* As2Te3 (P21/c), temperature: 300, bands: hse06, doping: 19: Boltzmann transport at a constant relaxation time (r2SCAN's bands fitted to HSE06's, with spin-orbit coupling) Seebeck coefficient at 300 K and a hole concentration of 10¹⁹ cm⁻³ in the constant relaxation time approximation 340 μV K⁻¹, hole conductivity effective mass at 300 K and a carrier concentration of 10¹⁹ cm⁻³ 0.49 m_0, complexity factor at 300 K under 10¹⁹ cm⁻³ hole doping 4.9, maximum p-type power factor at 300 K (τ = 10 fs) 13.0 μW/(cm K²), (S²σ)_max for hole doping along the highest-PF axis (CRTA, τ = 10 fs, T = 300 K) 29.7 μW/(cm K²), thermoelectric power factor (PF) anisotropy ratio, best/worst axis, with hole doping optimised for the best axis (T = 300 K) 9.8
* cubic Ca3Hg3Sb4 (I-43d), temperature: 300, bands: hse06, doping: 19: Boltzmann transport at a constant relaxation time (r2SCAN's bands fitted to HSE06's, with spin-orbit coupling) Seebeck coefficient at 300 K and a hole concentration of 10¹⁹ cm⁻³ in the constant relaxation time approximation 322 μV K⁻¹, hole conductivity effective mass at 300 K and a carrier concentration of 10¹⁹ cm⁻³ 0.54 m_0, complexity factor at 300 K under 10¹⁹ cm⁻³ hole doping 3.4, maximum p-type power factor at 300 K (τ = 10 fs) 9.2 μW/(cm K²), (S²σ)_max for hole doping along the highest-PF axis (CRTA, τ = 10 fs, T = 300 K) 9.2 μW/(cm K²), thermoelectric power factor (PF) anisotropy ratio, best/worst axis, with hole doping optimised for the best axis (T = 300 K) 1.0
* tetragonal NaLiTlSb (P4/nmm), temperature: 300, bands: hse06, doping: 19: Boltzmann transport at a constant relaxation time (r2SCAN's bands fitted to HSE06's, with spin-orbit coupling) Seebeck coefficient at 300 K and a hole concentration of 10¹⁹ cm⁻³ in the constant relaxation time approximation 389 μV K⁻¹, hole conductivity effective mass at 300 K and a carrier concentration of 10¹⁹ cm⁻³ 0.20 m_0, complexity factor at 300 K under 10¹⁹ cm⁻³ hole doping 32.3, maximum p-type power factor at 300 K (τ = 10 fs) 72.9 μW/(cm K²), (S²σ)_max for hole doping along the highest-PF axis (CRTA, τ = 10 fs, T = 300 K) 79.9 μW/(cm K²), thermoelectric power factor (PF) anisotropy ratio, best/worst axis, with hole doping optimised for the best axis (T = 300 K) 1.3
* Cs2NaNi3RhTe6 (R-3m), temperature: 300, bands: hse06, doping: 19: Boltzmann transport at a constant relaxation time (r2SCAN's bands fitted to HSE06's, with spin-orbit coupling) Seebeck coefficient at 300 K and a hole concentration of 10¹⁹ cm⁻³ in the constant relaxation time approximation 477 μV K⁻¹, hole conductivity effective mass at 300 K and a carrier concentration of 10¹⁹ cm⁻³ 1.01 m_0, complexity factor at 300 K under 10¹⁹ cm⁻³ hole doping 8.1, maximum p-type power factor at 300 K (τ = 10 fs) 30.0 μW/(cm K²), (S²σ)_max for hole doping along the highest-PF axis (CRTA, τ = 10 fs, T = 300 K) 40.9 μW/(cm K²), thermoelectric power factor (PF) anisotropy ratio, best/worst axis, with hole doping optimised for the best axis (T = 300 K) 4.9